Calculated properties

crystal, symmetry, method, static εr, lab value
ordered Na0.25Li1.75O, "P-43m, no. 215", GGA-PBE, 9.4, -
BaSrTi2O6, R3m, GGA-PBE, 55.8, "Ba0.5Sr0.5TiO3 (alloy, Pm-3m): static permittivity = 1994 (ceramic, 298 K, at 100 MHz)"